When the Cl_i–S_Si complex in diamond cubic Si (charge 0, spin 1/2, about Cs symmetry, nucleus: Si with 4 Si at 2.34 to 2.36 Å, 3.44 Å from the atom with the most spin, mean of 2 alike) is calculated with PBEsol on HSE06 geometries (remark: the isotropic part lacks core polarization), the isotropic hyperfine constant a(²⁹Si) is -17.4 MHz and the b(²⁹Si) (A∥ = a + 2b) is 0.52 MHz.